{"compound": "gaseous La(OtBu)3", "method": "PBE0-D3(BJ)", "R(La-O), central atom-ligand [Å]": 2.140, "q_IAO of the central La [e]": 1.21, "Bader charge of the central La atom [e]": 2.14}
{"compound": "gaseous LaOCl⁻", "system": "doublet, anion of: chlorooxolanthanum", "method": "ωB97X-D3(BJ)", "R_La–O [Å]": 1.948, "R_La–Cl [Å]": 2.731, "angle Cl-La-O [deg]": 112}